Calculated properties

Task: estimate the WC result for Ag2Ga (space group P-62m).
Answer: DOS within ~0.4 eV of E$_{F}$ 0.319 states/eV per atom

Task: estimate the vdW-DF2 result for Sb at the Te position (SbTe) in ordered PbSe$_{0.5}$Te$_{0.5}$ (space group Pmmn, no. 59) (1 out of 8) (remark: doubtful: it includes the strain energy of another functional's geometry).
Answer: energy of substitution 1.45 eV

Task: estimate the HSE06 result for the (11$\bar{2}$0) VZrHf$_{2}$N$_{4}$ surface (space group R3m, no. 160) (7.9 Å thin film).
Answer: calculated E$_{g}$ 0.00 eV

Task: estimate the PBEsol result for ordered Ga$_{0.25}$Al$_{0.75}$As$_{0.625}$Sb$_{0.375}$ (space group Cm, no. 8) (remark: doubtful: it relaxed to a cell whose proportions differ from the given one's by over 8%).
Answer: calculated energy gap between occupied and unoccupied states 0.067 eV

Task: estimate the HSE06 result for Si at the As position (SiAs) in ZnCa$_{2}$NAs (space group P4/mmm, no. 123) (1 out of 6).
Answer: DOS within ~0.4 eV of E$_{F}$ 0.103 states/eV per atom

Q: What does r2SCAN give for InGe$_{3}$ (space group I4/mmm, no. 139)?
A: The formation energy from the elements is 0.44 eV per atom.

Q: What does HSE06 give for GaCd$_{4}$P$_{7}$ (space group P1, no. 1) (small pair separation)?
A: The unit-cell parameter a is 7.732 angstrom, the lattice parameter b is 7.491 angstrom, the lattice constant c is 9.985 angstrom and the minimum Ga–Ga separation is 2.464 angstrom.

Task: estimate the SOGGA11 result for Lu$_{6}$TeO$_{12}$ (space group R$\bar{3}$, no. 148) (remark: doubtful: it includes the strain energy of another functional's geometry).
Answer: formation energy from the elements -2.65 eV per atom

Q: What does r2SCAN give for Sn$_{4}$ZrHf$_{2}$Au$_{4}$ (space group Fmm2, no. 42)?
A: The calculated maximum bandgap in the neighbourhood of the Fermi energy is 0.536 eV and the calculated energy gap between occupied and unoccupied states is 0.536 eV.

Task: estimate the r2SCAN result for InB$_{3}$P$_{2}$As$_{2}$ (space group Amm2, no. 38).
Answer: formation energy from the elements 0.12 eV per atom

Task: estimate the r2SCAN result for Ba3SiS3O2 (space group Cmm2) (remark: doubtful: the cell and its end members may not have kept one structure).
Answer: E$_{mix}$ (ref. Ba$_{3}$SiO$_{5}$ and Ba$_{3}$SiS$_{5}$, both P$\bar{4}$3m) -23.04 meV/atom

Q: What does r2SCAN give for a neutral Nb-site vacancy (VNb) in ordered ZrTa$_{0.5}$Nb$_{0.5}$N$_{2}$ (space group P3m1, no. 156) (32-atom cell, chemical potentials of the pure elements)?
A: The formation enthalpy is 2.76 eV.